Simulation summary

monoclinic Pr-Ir-Zn compound Pr2IrZn in P2_1/m, #11 | r2SCAN meta-GGA | bulk modulus 73 GPa
monoclinic barium silver oxide Ba4Ag2O7 in P2_1/c, #14, temperature: 300 | HSE06 hybrid DFT | lattice thermal conductivity along c at 300 K by the Boltzmann equation in HSE06 1.33 W/(m K)
monoclinic copper platinum telluride CuPtTe4 in P2/m, #10 | Eliashberg theory (on r2SCAN's linear response, with PBEsol's spin-orbit correction) | Sommerfeld coefficient γ in r2SCAN, with any correction for spin-orbit coupling 11.36 mJ/(mol K²) | superconducting temperature by anisotropic Eliashberg theory in r2SCAN, with any correction for spin-orbit coupling 3.8 K | electron-phonon coupling λ in r2SCAN, with any correction for spin-orbit coupling 0.77 | superconducting temperature by isotropic Eliashberg theory in r2SCAN, with any correction for spin-orbit coupling 2.9 K | spread of the superconducting gap over the Fermi surface in r2SCAN, with any correction for spin-orbit coupling 94 % | London penetration depth without defects in r2SCAN, with any correction for spin-orbit coupling 69 nm
tetragonal hafnium titanium nitride HfTi4N4 in I4/m, #87 | r2SCAN meta-GGA | volume 10.9 Å³/atom
tetragonal calcium lanthanum silver fluoride Ca2LaAgF8(221) in P4/mmm, #123 | r2SCAN meta-GGA | surface energy 0.56 J/m2
monoclinic zinc vanadium oxide Zn4V2O9 in P2_1, #4 | r2SCAN meta-GGA | formation energy -2.07 eV/atom
cubic Sc-Ni-Ga compound Sc4Ni3Ga in Im-3m, #229 | r2SCAN meta-GGA | formation energy -0.49 eV/atom
monoclinic aluminum chromium oxide AlCrO3 in C2/c, #15 | r2SCAN+U | density 3.89 g/cm³ | energy above competing phases 95 meV/atom